Mg on Si's site next to interstitial Li in α-quartz SiO2 (P3221) (charge -1) was studied in r2SCAN meta-GGA, where its mean QTAIM charge q(O) of 2 atoms 1.4 Å from the centre of the defect equals -1.60 e, its mean QTAIM charge q(Si) of 2 atoms 2.8 Å from the centre of the defect equals 3.21 e, its mean QTAIM charge q(O) of 2 atoms 2.8 Å from the centre of the defect equals -1.59 e, its mean QTAIM charge q(O) of 2 atoms 3.2 Å from the centre of the defect equals -1.63 e, its mean QTAIM charge q(O) of 2 atoms 3.7 Å from the centre of the defect equals -1.63 e and its mean QTAIM charge q(Si) of 2 atoms 3.7 Å from the centre of the defect equals 3.21 e.

Within r2SCAN on r2SCAN+rVV10 geometries, a surface O atom (bonded to 3 Hf, and to Al of the adsorbate; 1.4 Å below the adsorbate-free surface's top heavy atom) beside intact adsorbed AlHMe2 on hydroxylated m-HfO2(-111) slab with 2.3 singly coordinated and 2.3 bridge-bonded OH groups per nm² of surface (coverage 0.76 per nm²) (remark: a bond of the surface opens) is found to have a Q_Bader of O (ground state) of -1.44 e and a Bader charge on O in the core-hole state, including the charge of the hole of -0.88 e.